First-principles data

With r²SCAN, we obtain for B₈S₁₅ (Cm) a mass density of 1.22 g cm⁻³, a decomposition energy ΔEd (compound minus competing phases) of 14 meV atom⁻¹ and an energy of cohesion of 4.53 eV per atom.
With r2SCAN+rVV10, we obtain for TlCl (Pm-3m) a lowest zone-center optical phonon frequency of 61 cm⁻¹, a maximum phonon frequency ω_max at Γ (with NAC) of 169 cm⁻¹ and an inverse effective dielectric constant (1/ε∞ − 1/ε_0) of 0.170.
Calculations on PbBiHg₂F₇ (P1) with HSE06, of the electrons alone, at long wavelengths yield a double refraction of 0.227 and a real part of the refractive index of 1.713.
Calculations on Be(BF4)F (P21) with r2SCAN+rVV10 yield a net spin moment of 0.0 μ_B/atom.
Calculations on NaBiSe₂ (R-3m) with HSE yield a theoretical smallest direct band-gap energy Eg,dir of 1.83 eV.
Calculations on Na₂PdH₅ (P4/mmm) with PBEsol with the coupling to phonons yield a Sommerfeld coefficient of 1.46 mJ/(mol K²).
With r2SCAN+rVV10, we obtain for LiNiN (P-6m2) a mass density of 3.55 g cm⁻³, an energy of cohesion of 3.85 eV per atom and a DOS at the Fermi level of 0.41 per eV per atom.
With r2SCAN+rVV10, we obtain for CaSnS₂ (Pm) a ΔEf of -1.5 eV per atom.
Calculations on ZnGa2SnP4 (Pm) with HSE yield a theoretical smallest direct band-gap energy Eg,dir of 1.64 eV, a mass density of 4.31 g cm⁻³ and a decomposition energy ΔEd (compound minus competing phases) of 22 meV atom⁻¹.
Calculations on Mg₂Ni (I4/mcm) with r²SCAN yield a mass density of 3.54 g cm⁻³, a decomposition energy ΔEd (compound minus competing phases) of -27 meV atom⁻¹, an energy of cohesion of 2.81 eV per atom and a DOS at the Fermi level of 0.32 per eV per atom. Experiment gives Mg2Ni (Mg2Ni type, P6222) a density of 3.46 g/cm³.
With r²SCAN, we obtain for Cs₂GeBrCl₃ (Aem2) a ΔEf of -1.7 eV per atom.
With r²SCAN, we obtain for YScO3 (Pnma) an electronic contribution to the dielectric constant of 4.35, a lowest zone-center optical phonon frequency of 96 cm⁻¹, a maximum phonon frequency ω_max at Γ (with NAC) of 705 cm⁻¹ and an average polar-mode frequency ⟨ω⟩ of 169 cm⁻¹.
With r²SCAN, we obtain for LiCaAu2 (Fm-3m) a volume per atom of 20 Å^3/atom.
Calculations on Lu7Zr3Sb7 (P4/nmm) with r2SCAN+rVV10 yield a net spin moment of 0.0 μ_B/atom.
With DD-r2SCANH with spin-orbit coupling, we obtain for KAlMo2O8 (P-3m1) a minimum direct energy gap less the fundamental gap with the dielectric-dependent hybrid DD-r²SCANH of 0.00 eV.
Calculations on Rb₂Au (Fm-3m) with r²SCAN yield a ΔEf of -0.2 eV per atom.
Calculations on BaP₈ (P-1) (gap: HSE06, wavelength: 589, thickness: 500) with an independent-particle absorption spectrum (r2SCAN, shifted to HSE06's gap) yield a theoretical absorption onset relative to the band gap of 0.54 eV, a polarization-dependent absorption edge shift of 0.16 eV, an α(589 nm) of 25.05 per μm, a photovoltaic efficiency limit for an absorber thickness of 500 nm of 13.0 %, a RI at 589 nm of 3.56 and a birefringence at 589 nm of 0.549.
Calculations on CsK2OI (P4/mmm) with r2SCAN+rVV10 yield a net spin moment of 0.0 μ_B/atom.
Calculations on LiBO₂ (lithium metaborate) (P4₁2₁2) with r²SCAN yield a mass density of 2.85 g cm⁻³, a decomposition energy ΔEd (compound minus competing phases) of 19 meV atom⁻¹ and an energy of cohesion of 5.91 eV per atom. In experiments on LiBO2 (phase not stated), the density is 2.18 g/cm³ (298 K, monoclinic).
With a learned potential, at 300 K with vibrations, on a structure that the potential relaxed and DFT didn't, we obtain for Sc4Hf3Ga (P-6m2) a volume at 300 K from a machine-learned potential including vibrational effects of 22.11 Å^3/atom.
Calculations on KFeSe₂ (I-4m2) with r²SCAN yield a mass density of 4.07 g cm⁻³, a decomposition energy ΔEd (compound minus competing phases) of 77 meV atom⁻¹ and an energy of cohesion of 3.50 eV per atom.
With GGA-PBEsol, we obtain for Ca3Au3PbAs2 (P-62m) a PBEsol (∂P/∂T)_V at 300 K of 3.92 MPa/K.
Calculations on LaCu₄Ga (Cmmm) with phonons alone in r2SCAN, at 300 K yield a r2SCAN electron mean free path at 300 K of 6.4 nm.
Calculations on MnF₂ (manganese(II) fluoride) (Fm-3m) with r²SCAN yield a net spin moment of 0.0 μ_B/atom.
With r2SCAN+rVV10, at 0 K, by one route, we obtain for PbCl₄ (lead tetrachloride) (C2/c) a Psp of 0.0 μC cm⁻².
Calculations on Sr2ZrSi3O10 (P-1) with r2SCAN, of the electrons alone, at long wavelengths yield a real part of the refractive index of 1.815 and a double refraction of 0.052.
Calculations on LaReH9 (P-6m2) with r²SCAN yield a net spin moment of 0.1 μ_B/atom.
Calculations on Sn5P3F2 (R-3m) (element: Sn) with r2SCAN, initial state alone yield a mean initial-state Sn 3d5/2 core-level binding energy of 484.86 eV and a range of initial-state Sn 3d5/2 binding energies across sites of 0.40 eV.
Calculations on Lu2InC (P63/mmc) with r²SCAN yield a ΔEf of -0.6 eV per atom.
Calculations on CaCu₂Zn₃ (P6/mmm) with r²SCAN yield a solar absorptance of a flat surface of 22 %, a quasi-static Q_LSPR (−ε1/ε2) at 800 nm of 2.33, a R(800 nm) of 86 %, a visible light transmittance of a film 10 nm thick of 46 %, a difference in %R between polarizations (λ = 800 nm) of 12 points and a ratio of the second-largest to the largest principal plasma energy of 0.74.
Calculations on La₂RhN₃ (Immm) with GGA-PBEsol yield an electron-phonon-coupling-weighted log-average phonon energy of 29.6 meV and a λ × mean-squared phonon energy of 455 meV².
Calculations on RhBe₆ (P-6m2) with linear response in r2SCAN yield an electron-phonon coupling parameter λel-ph of 0.35.